First-principles data

We ran PBEsol+D3(BJ) on the (11-20) surface of CuPt-ordered Ga2PAs [R3m] (3.9 Å film) and found that its CBM depth below vacuum is 3.6 eV. We ran DFT (PBE) on the (100) surface of PdAu₃ [#12] (14.1 Å film) and found that its surface formation energy is 0.9 J m-2.